compound; space group; case; method; electron work function [eV]
Ni3Sn-type LaAl3; P63/mmc; (10-11) surface, ending in 2 Al over La; r2SCAN meta-GGA; 3.86
cubic Cr₄TaHf; F-43m; (110) slab, outermost layer HfTaCr₂, subsurface 2 Cr; r2SCAN meta-GGA; 4.11
orthorhombic Ru₂Tb₃Ge₃; Cmcm; (100) slab, outermost layer Ru2Tb3Ge3, subsurface Ru2Tb3Ge3; r2SCAN meta-GGA; 4.09
hexagonal GaPtZr; P-62c; (11-22) slab, outermost layer Pt, subsurface Ga; r2SCAN meta-GGA; 4.41
tetragonal In₄Sr; I4/mmm; (101) slab, outermost layer In, subsurface In and In; r2SCAN meta-GGA; 4.20
tetragonal Ir₂HoSi₂; P4/nmm; (001) slab, outermost layer a half-occupied layer of Ho, subsurface Ir; r2SCAN meta-GGA; 3.13
ZrNb3Sn2C2; P3m1; (10-11) surface, ending in Sn over Nb and C; r2SCAN meta-GGA; 3.84
orthorhombic Fe₂CuSr₃O₈; Pmmm; (010) slab, outermost layer Sr₃O₃, subsurface CuFe₂O₅; r2SCAN meta-GGA; 2.71
tetragonal Ru₂LaSi₂; I4/mmm; (001) slab, outermost layer Si, subsurface 2 Ru; r2SCAN meta-GGA; 4.95
cubic Al₂₀Cr₂La; Fd-3m; (111) slab, outermost layer La, subsurface 3 Al; r2SCAN meta-GGA; 3.58
orthorhombic Sn₂La; Cmmm; (001) slab, outermost layer 3 Sn, subsurface La₂Sn; r2SCAN meta-GGA; 4.71
orthorhombic NiYC₂; Amm2; (011) slab, outermost layer a half-occupied layer of Y, subsurface C; r2SCAN meta-GGA; 2.08
tetragonal PbTe₃; P4/mmm; (111) slab, outermost layer a half-occupied layer of PbTe, subsurface 2 Te; r2SCAN+rVV10; 4.44
tetragonal Pt₂Pd₂Co; I4/mmm; (101) slab, outermost layer Pd, subsurface Pt; r2SCAN meta-GGA; 4.90
cubic In₄Ni₄Ca₃; I-43m; (211) slab, outermost layer CaNiIn, subsurface 2 Ni; r2SCAN meta-GGA; 3.26
hexagonal SnNb₄C₂P; P-6m2; (10-11) slab, outermost layer P, subsurface Nb and C; r2SCAN meta-GGA; 4.34